Simulation summary

At the r2SCAN+rVV10 level, PrScCl₆ in P6̄, No. 174 shows a density of 3.46 g/cm³ and an energy above competing phases of 127 meV/atom. At the DFT (r2SCAN) level, Ti₂ON in R3̄m, No. 166 shows a density of 5.39 g/cm³, an energy above competing phases of 39 meV/atom, a cohesive energy of 6.58 eV/atom and a states at Fermi level of 0.41 per eV per atom.